DFT results

| compound | system | functional | remark | surface excess stress parallel to the cell edge of length 5.04 Å (positive values indicate tension) [N/m] | tension-positive surface stress at right angles to the cell's 5.04 Å side [N/m] | abs. shear surface stress (along the 5.04 Å cell axis) [N/m] |
|---|---|---|---|---|---|---|
| slab model of the antipolar orthorhombic Pbca HfO2 (100) surface (free-standing, 6 cation layers) | indexed with a = 10.0 Å, b = 5.2 Å, c = 5.0 Å, 1 × (O → 2 F) per 26 Å² surface cell on each side | r2SCAN+rVV10 | not checked against measurements | -1.50 | 0.64 | 0.00 |